Compound; Symmetry; Functional; Remark; Result
In₆ScBN₈; P4̄2m; GFN1-xTB (tight binding); without LO-TO splitting; highest phonon wavenumber at q = 0 (without LO–TO splitting) 695 cm⁻¹
Co-Ag compound CoAg; R3̄m; r2SCAN; -; calculated band gap 0.00 eV